Calculated properties

When P on Al's site in zinc-blende AlAs (F-43m) (neutral) is calculated with DFT-PBEsol (remark: from a small supercell, whose images affect the defect strongly; the force constants are rough), the longitudinal force constant ΦL(P–As) for the 4 As atoms nearest to P is 3.2 eV/Å².